First-principles data

When Cs2O8IBr (space group I-4m2) is calculated with DFT (LDA), the computed band gap E_g is 2.64 eV.